Computed values

| Formula | Space group | Method | Mean electron effective mass [m_e] |
|---|---|---|---|
| Cd2Zn6SeTe7 | #25 | DFT-LDA | 0.06 |